DFT results

1. a-HfO2 with F coverage of 6.7 nm⁻², surface Hf atom (bonded to 6 O, and to F of the adsorbate; 3.7 Å below the adsorbate-free surface's top heavy atom) beside intact adsorbed WF6, adsorbed at a surface density of 0.84 × 10¹⁴ per cm²: HSE06 ΔSCF on r2SCAN+rVV10 geometries (remark: its lab check passed, but had no case like this; one small patch, and a learned potential made the glass; the surface is metastable, as it has a lower form; a bond of the surface opens; less sure for a transition metal in a compound) core-level Hf 4f7/2 binding-energy shift (relative to the substrate's own line) 0.36 eV